DFT results

Compound & Symmetry & Theory & Remark & Result \\
\hline
Ca3Au2Bi3 & No. 63 & r2SCAN+rVV10 & - & 3d-projected local density of states at the Fermi level per eV per calcium atom 0.20; 5d-projected local density of states at the Fermi level per eV per gold atom 0.088; 6s-projected local density of states at the Fermi level per eV per bismuth atom 0.025; 6p-projected local density of states at the Fermi level per eV per bismuth atom 0.49 \\
Y2Co2Ag & Cmmm & r2SCAN & metallic, and in good metals electrons carry most of the heat & K/G 2.59; longitudinal speed of sound 4.12 km/s; S-wave velocity VS 2.08 km/s; average speed of sound 2.33 km/s; T_Debye 256 K; κph,min 0.62 W m⁻¹ K⁻¹ \\
C10H8O5 & No. 2 & r2SCAN+rVV10 & - & E above hull 240 meV atom⁻¹; cohesive energy of the solid 5.19 eV atom⁻¹; crystal density 1.55 g/cm3 \\
C9H14F5PSe & No. 2 & r2SCAN+rVV10 & - & mh* (∥ a) 1.4 mₑ; effective mass of holes at 13° to the ac-plane normal 36 mₑ \\
Bi2CoTiO6 & No. 14 & r2SCAN+U shifted to the HSE06 gap & - & n(589 nm, E ⊥ ab) 2.66; refractive index at 589 nm for light polarized along b 2.66; n (E ∥ a, λ = 589 nm) 2.70 \\
CsKUCl6 & No. 163 & r2SCAN+U & - & minimum uranium–chlorine bond distance d_min 2.64 angstrom; minimum potassium–chlorine bond distance d_min 3.14 angstrom; minimum cesium–chlorine bond distance d_min 3.51 angstrom \\
BaIr2In3 & No. 63 & r2SCAN & - & N(EF) 0.45 per eV per atom \\
Sc3P2 & No. 62 & r2SCAN & - & mean ε2 over 800–2500 nm (interband only, no Drude term) 25 \\
Ca2La6CoRu & No. 225 & r2SCAN & - & ΔHf -0.07 eV atom⁻¹ \\
Fe2Rh5Cu & No. 139 & r2SCAN & - & absorptive part of the interband relative permittivity at 0.5 eV 130; absorptive part of the interband relative permittivity at 0.75 eV 89; absorptive part of the interband relative permittivity at 1 eV 62; absorptive part of the interband relative permittivity at 1.25 eV 55; absorptive part of the interband relative permittivity at 1.5 eV 45; absorptive part of the interband relative permittivity at 2 eV 35 \\
Rb3LaDy2Te6 & No. 12 & r2SCAN+rVV10 & - & per-atom electron population of the occupied Rb(4p) states 6.0; occupied Rb 4p band centre relative to the VBM -11.04 eV; per-atom electron population of the occupied La(5d) states 1.8; per-atom electron population of the occupied La(4f) states 0.2; occupied La 4f band centre relative to the VBM -0.90 eV; per-atom electron population of the occupied Dy(5d) states 1.8 \\
Sr2Ca2Pd15 & No. 166 & r2SCAN & - & Re εr at 633 nm wavelength -5.6; imaginary part of the dielectric constant at a wavelength of 633 nm 19 \\